Calculated properties

Within PBEsol, a (100) slab of ScRhAu2 [I4/mmm, No. 139] (9.7 Å film) is found to have a surface energy γ of 1.91 J/m².